Simulation summary

When a Si-on-C antisite defect adjacent to a Ga dopant on a Si site in 4H-silicon carbide (4H, charge state 0, S = 1/2, hexagonal Si and quasi-cubic C sites, approximately Cs symmetry) is calculated with HSE, the net spin on all the C atoms is 0.38 electrons, the net spin on all the Ga atoms is 0.16 electrons and the net spin on all the Si atoms is 0.47 electrons.